Calculated properties

Compound, Symmetry, Case, Functional, Remark, Result, measured
AuPdPt10, C2/m, -, EAM (force field), -, bulk modulus K 272 GPa, -
RuVNb, I4mm, -, PET-MAD-S 1.6 (machine-learned potential), -, bulk modulus K 193 GPa, -
GaNi2Cu2Zr, Imm2, -, HSE06, doubtful: the cell and its end members may not have kept one structure, alloy formation enthalpy from the F-43m parent compounds ZrNi4Ga and ZrCu4Ga -30.18 meV atom⁻¹, -
ZnHgBe2Te4, P3m1, -, B3PW91, -, theoretical band gap 1.89 eV, -
ordered Sr0.5Ca0.5Br, R-3m, +3% strain applied along the [1-100] axis, PBEsol, -, lowest optical phonon frequency at Γ (imaginary shown as negative) 33.21 cm-1, -
β-cristobalite SiO2, I-42d, (110)-plane biaxial strain: +4.5%, LMBJ, -, theoretical band gap 8.94 eV, unstrained SiO2 (phase not stated): band gap = 9.0 eV (300 K)
NiNaO2, P21/c, sheared by +3% between the [100] and [010] axes, PET-OMat-S (machine-learned potential), without LO-TO splitting, highest Γ-point phonon frequency 550 cm-1, -
CaMgTe2, P4/mmm, -, PBEsol+D3(BJ), -, E_f -1.21 eV/atom, -
Zn5STe4, R3m, -, HSE06, without LO-TO splitting, highest Γ-point phonon frequency 305 cm-1, -
Ge7S2Se2Te3, R-3m, -, PET-OMat-S (machine-learned potential), -, lowest optical phonon frequency at Γ (imaginary shown as negative) -122.3 cm-1, -
ordered Mg0.5Zn0.5Cu2, F-43m, -, r2SCAN, without LO-TO splitting, highest Γ-point phonon frequency 342 cm-1, -
HgNa2Br3Cl, Cm, -, HSE06, -, volume per atom 32.6 Å³/atom, -